First-principles data

Crystal  Symmetry  Theory  Result
Zr3Ge3N8  R-3m  PBEsol  hole effective mass (harmonic mean over directions) 0.670 m_0; Hill shear modulus 75.89 GPa; VRH Young's modulus 202.7 GPa; elastic tensor component C11 318.2 GPa; elastic tensor component C12 151.8 GPa
Rb2SeBr4  I4/mmm  PBEsol+D3(BJ)  electron band mass 0.71 m_0